Simulation summary

Sr2(CN2)Cl2 (C2/m), N on Cl's site
functional: r²SCAN with HSE06 band edges
remark: further charges may be stable
(0/+) level relative to the valence band maximum: 0.99 eV
(0/+) level's depth below the conduction band minimum: 4.47 eV
(-/0) level relative to the valence band maximum: 2.53 eV
(-/0) level's depth below the conduction band minimum: 2.94 eV
(2-/-) level relative to the valence band maximum: 3.53 eV
(2-/-) level's depth below the conduction band minimum: 1.93 eV

Sc$_{2}$O$_{5}$Se(100) (P2$_{1}$/c, No. 14), O termination above Se, from the bulk band edges
functional: r2SCAN
ionization energy: 6.88 eV

Sc$_{5}$SiTe$_{4}$(110) (I4/m, No. 87), Te termination above Sc and Te
functional: r2SCAN
work function Φ: 3.34 eV

Cu$_{4}$Y$_{4}$K$_{2}$Se$_{9}$(001) (C2/m, No. 12), Se termination above Y, from the bulk band edges
functional: HSE06
E$_{vac}$ − E$_{CBM}$: 3.95 eV

CrTaP (Pnma, No. 62)
functional: r2SCAN
volume: 13.4 A^3/atom

Zr$_{5}$CN$_{4}$(10$\bar{1}$1) (R$\bar{3}$m, No. 166), a half layer of Zr termination above N, Zr, N, Zr and C
functional: r2SCAN
specific surface energy: 2.60 J/m^2

ordered ZnGe$_{0.5}$Si$_{0.5}$P$_{2}$ (I$\bar{4}$, No. 82), $\mathrm{Tb_{Zn}}$, crystallographic site 2c, frac. coords. [0, 0.5, 0.25]
functional: r²SCAN with HSE06 band edges
zero-phonon transition energy for hole capture by the q = 0 defect: 1.70 eV
d$_{FC}$ (hole capture, initial charge state 0): 0.08 eV
peak emission energy E$_{em}$ for hole capture at charge 0 (if radiative): 1.62 eV
emission bandwidth at 300 K for hole capture by a center of charge 0: 0.15 eV

Zn$_{0.896}$Mg$_{0.104}$Se (P6$_{3}$mc, No. 186), random solid solution
functional: HSE06
calculated E$_{gap}$ with SO coupling: 2.49 eV
calculated band gap bowing parameter: 0.31 eV